First-principles data

compound & symmetry & functional & vacuum work function [eV] \\
\hline
YPdCu$_4$(110) & F-43m & DFT (r2SCAN) & 3.9 \\